{"compound": "trigonal AlBN₂", "space_group": "P3m1, no. 156", "method": "rMS-RPBEl", "remark": "doubtful", "conduction-band effective mass [mₑ]": 0.50}
{"compound": "cubic CuHf", "space_group": "Pm3̄m, no. 221", "method": "WC", "D(E) averaged from about 0.2 eV below to about 0.2 eV above EF [states/eV per atom]": 1.455, "average Fermi velocity [10⁵ m/s]": 2.594, "max. atomic spin moment ms [μ_B]": 0.000, "spin polarization near EF [%]": 8.59}
{"compound": "trigonal HfSe₈W₂", "space_group": "P3̄m1, no. 164", "method": "rev-vdW-DF2", "direction-averaged hole mass mh (harmonic mean) [mₑ]": 0.507}
{"compound": "cubic F₆SrV", "space_group": "Fm3̄m, no. 225", "method": "PET-OMat-S (machine-learned potential)", "remark": "without LO-TO splitting", "highest Γ-point phonon frequency [cm⁻¹]": 611}